Simulation summary

According to r2SCAN+rVV10, Sr-Nb co-doped m-HfO₂ (P21/c), 6.25 cat% Sr and 12.5 cat% Nb (cell and ions relaxed to zero stress, single Hf₂₆Nb₄Sr₂O₆₄ SQS cell) (remark: not checked against measurements) has a mean electronic dielectric constant of 4.75.
According to DD-PBE0 on HSE06 geometries, the indium–manganese complex (In_Ga–Mn_Ga) in α-GaN (charge +2, spin 1, about C1 symmetry, nucleus: Mn with 4 N at 1.78 to 1.82 Å, part of the defect and with the most spin) has an atomic spin population (Voronoi partitioning) of 2.077 electrons.
At the DFT-r2SCAN level, V_O near the orthorhombic HfO₂(100)/amorphous SiO₂ interface (0.3 Å into the orthorhombic HfO2 from interface 1, at a site bonded to 2 Hf + 1 Si, Fermi level at the VBM of orthorhombic HfO2, against O2 molecules) (remark: one site in one model; includes a wider rearrangement of the stack; not checked against measurements) shows an E_form(q = +1) of 3.46 eV.
According to (RPA+rSE)@PBEsol//r2SCAN+rVV10, the reaction O(surface) + H2S(g) → S(surface) + H2O(g) on initially bare α-MoO3(010), after replacing 7.0 O per nm² by S (1.29 nm² slab cell) (remark: not checked against measurements; rSE may overbind here; the slab may be too thin) has an integral reaction energy at this coverage, averaged from zero coverage of 0.00 eV.